Calculations on NiCu3Al8 (C2) with SevenNet-0 (machine-learned potential) (remark: without LO-TO splitting) yield a top zone-centre optical mode of 283 1/cm.

With PBE, we obtain for Ga5AlN4P2 (Cm) (+2% biaxial strain in the (001) plane, other dimensions held) an energy difference ΔE with respect to the unstrained lattice of 9.656 meV/atom and a mean in-plane stress σ∥ (positive = tensile) of 5.297 GPa.

Calculations on PbSnSbCl (R3m) (biaxially strained by +2% in the (0001) plane) with PBEsol yield a frequency of the lowest Γ-point optical mode (negative values denote imaginary frequencies) of 52.36 1/cm.

With PBEsol, we obtain for GeSi5 (Imm2) (at 2 GPa) a frequency of the lowest Γ-point optical mode (negative values denote imaginary frequencies) of 108.4 1/cm.